Calculated properties

Formula	Space group	Functional	Result
Tl4Ni7(PO4)6	Cm	r2SCAN+U	effective electron mass at 2° to the a direction 2.3 m_0; effective electron mass at 2° to the ab-plane normal 10 m_0
K6Na3GaSb4	P63/mmc	r2SCAN+rVV10	electron mass m* in the basal (ab) plane 0.26 m_0; electron effective mass along c 1.4 m_0
Tl2SrPuCl8	P2/m	r2SCAN+rVV10	electron effective mass along a 8.4 m_0; electron effective mass along c 14 m_0
Al4SnSe7	Pmn21	r2SCAN+rVV10	electron effective mass along c 0.30 m_0; me* along b 2.7 m_0; electron effective mass along a 9.1 m_0
Ca4Te2SeS	P2/m	r2SCAN+rVV10	effective mass mn* for electrons 9° away from [10−1] 0.39 m_0; me* along b 0.42 m_0; effective mass mn* for electrons 9° away from [101] 0.43 m_0
BaMg3TiN4	Cm	DFT-r2SCAN	me* along b 1.1 m_0; electron mass 8° off the c-axis 1.5 m_0; electron effective mass at 8° from the normal to the bc plane 2.7 m_0
cobaltite (CoAsS)	-	DFT-r2SCAN	me* along b 2.2 m_0; electron effective mass along a 2.5 m_0; electron effective mass along c 2.8 m_0
RbKIn2Cl8	I-4	r2SCAN+rVV10	electron mass m* in the basal (ab) plane 0.59 m_0; electron effective mass along c 0.70 m_0
InP5	Pmc21	r2SCAN+rVV10	me* along b 0.29 m_0; electron effective mass along c 0.69 m_0; electron effective mass along a 0.76 m_0
Zn2O(SO4)	C2/m	DFT-r2SCAN	me* along b 0.39 m_0; electron effective mass at 10° from the normal to the bc plane 0.43 m_0; electron mass 10° off the c-axis 0.51 m_0
Ba2ZnSbAs	P21/m	r2SCAN+rVV10	me* along b 0.26 m_0; electron effective mass at 15° from the normal to the bc plane 0.59 m_0; electron mass 15° off the c-axis 0.75 m_0
CsKSiO3	P-1	DFT-r2SCAN	effective mass mn* for electrons 3° away from [101] 0.42 m_0; effective mass mn* for electrons 13° away from [10−1] 0.44 m_0; effective mass of electrons (9° from the normal to the a–c plane) 0.46 m_0
PmBiPa2O8	Pmmm	DFT-r2SCAN	me* along b 1.3 m_0; electron effective mass along a 1.5 m_0; electron effective mass along c 1.6 m_0
Ca2FeO3Br	P4/nmm	r2SCAN+U+rVV10	electron mass m* in the basal (ab) plane 13 m_0
LiCuNp2O2Se2	P-4m2	DFT-r2SCAN	electron mass m* in the basal (ab) plane 3.2 m_0; electron effective mass along c 3.1 m_0
KMnCl3	Pnma	r2SCAN+U	me* along b 1.3 m_0; electron effective mass along c 1.3 m_0; electron effective mass along a 1.3 m_0